compound & space group & system & functional & remark & result \\
\hline
WN & Pm-3m & (110) surface, 12.5 Å film & DFT-PBEsol & - & mean density of states in a window of roughly ±0.2 eV centred on E$_F$ 0.445 states/eV per atom \\
hexagonal scandium monoselenide (ScSe) & #187 & (11$\bar{2}$0) slab, 12.6 Å slab & DFT-PBEsol & - & mean density of states in a window of roughly ±0.2 eV centred on E$_F$ 1.055 states/eV per atom \\
hexagonal NiPdCo$_4$ & #187 & - & PBEsol+SOC & - & mean density of states in a window of roughly ±0.2 eV centred on E$_F$ 0.805 states/eV per atom; maximum spin magnetic moment on a single atom 1.725 μB; maximum absolute local orbital moment 0.069 μB \\
tetragonal AlPt$_2$MgCa (100) & #119 & 10.2 Å slab & DFT-r2SCAN & doubtful & mean density of states in a window of roughly ±0.2 eV centred on E$_F$ 0.383 states/eV per atom \\
trigonal Pd$_2$ZrLaSb$_2$ (11$\bar{2}$0) & #164 & 9.1 Å slab & HSE12 & - & mean density of states in a window of roughly ±0.2 eV centred on E$_F$ 0.393 states/eV per atom \\
tetragonal ordered LaSe$_{0.8}$S$_{0.2}$ (110) & #139 & 12.0 Å slab & DFT-PBEsol & - & mean density of states in a window of roughly ±0.2 eV centred on E$_F$ 0.612 states/eV per atom \\
trigonal Cu$_2$Ni (10$\bar{1}$0) & #164 & 10.8 Å slab & DFT-r2SCAN & - & mean density of states in a window of roughly ±0.2 eV centred on E$_F$ 0.656 states/eV per atom \\
hexagonal dihafnium sulfide (Hf$_2$S) & #194 & - & TASK & - & mean density of states in a window of roughly ±0.2 eV centred on E$_F$ 0.333 states/eV per atom \\
trigonal PdCoSb$_2$ (10$\bar{1}$0) & #164 & 13.7 Å slab & DFT-PBEsol & - & mean density of states in a window of roughly ±0.2 eV centred on E$_F$ 0.639 states/eV per atom \\
cubic AgV$_4$Te$_8$ (001) & #216 & 10.9 Å slab & DFT (LDA) & - & mean density of states in a window of roughly ±0.2 eV centred on E$_F$ 0.665 states/eV per atom; spin polarisation of the electronic states near the Fermi level 50.97 %; maximum spin magnetic moment on a single atom 1.585 μB \\
hexagonal Ti$_5$Zr & #189 & - & DFT (LDA) & - & mean density of states in a window of roughly ±0.2 eV centred on E$_F$ 1.234 states/eV per atom \\
cubic AgAuMg$_2$ & #225 & - & WC & - & mean density of states in a window of roughly ±0.2 eV centred on E$_F$ 0.272 states/eV per atom; average band velocity magnitude at E$_F$ 12.69 10⁵ m/s \\
RuPdGa2 & - & (110) film, about 9 Å thick & v2-sregTM & - & mean density of states in a window of roughly ±0.2 eV centred on E$_F$ 0.460 states/eV per atom \\
trigonal Al$_2$SrH$_2$ (11$\bar{2}$0) & #164 & 11.3 Å slab & DFT-r2SCAN & - & mean density of states in a window of roughly ±0.2 eV centred on E$_F$ 0.328 states/eV per atom \\
hexagonal niobium ditelluride (NbTe$_2$) & #194 & two-dimensional crystal, 3 ML & DFT (LDA) & - & mean density of states in a window of roughly ±0.2 eV centred on E$_F$ 0.697 states/eV per atom \\
Au3In2Sb & Cmcm & (010) surface, 3.7 Å film & DFT-r2SCAN & - & mean density of states in a window of roughly ±0.2 eV centred on E$_F$ 0.504 states/eV per atom \\